[HISS] C4H16Cl4FeN2 in P2_1/c, under 1.5 GPa pressure: net magnetic moment μ = 0.15 μB/atom
[SevenNet-l3i5 (machine-learned potential)] intermetallic Mn5Fe2Co3 in P4/mmm, biaxial ε_∥ = -1%, (100) plane: energy relative to the unstrained structure = -0.555 meV per atom, ⟨σ_∥⟩ (tension positive) = 0.819 GPa
[GGA-PBEsol] titanium vanadium oxide (TiVO3) in Pm-3m (remark: not the ground state): density of states within about 0.2 eV of the Fermi energy = 0.772 states/eV per atom, DOS spin polarization near E_F = 99.29 %, maximum atom-resolved spin moment = 2.713 μ_B
[WC] Pb2MgSi2O7 in P-42_1m (remark: doubtful: it includes the strain energy of another functional's geometry): formation enthalpy = -2.28 eV atom⁻¹
[r²SCAN] Hf2Cu2GaSiAs2 in P-4m2: theoretical bandgap energy = 0.00 eV
[GGA-PBEsol] barium cadmium nitride (Ba2CdN2) in I4/mmm, uniaxial strain ∥ [110]: -0.5%: average volume per atom = 23.2 A^3/atom
[DFT-LDA] Zr4GeSSe9 in Cm: density of states within about 0.4 eV of the Fermi energy = 0.246 states/eV per atom
[HSE] MnIr2Si in Fm-3m (remark: doubtful: it includes the strain energy of another functional's geometry): formation enthalpy = -0.65 eV atom⁻¹
[GGA-PBEsol] calcium indium iodide (CaIn2I4) in C2/m: mean distance between the indium site and the 8 closest atoms = 3.491 Å
[N12-SX] C8H6N2O2Se4 in P-1: theoretical smallest direct gap = 1.346 eV
[SCAN] intermetallic TaNb2Ni2Al7 in Cm: density of states within about 0.4 eV of the Fermi energy = 0.578 states/eV per atom
[DFT-LDA] intermetallic Ag5Pt2 in I4/mmm: density of states within about 0.2 eV of the Fermi energy = 0.642 states/eV per atom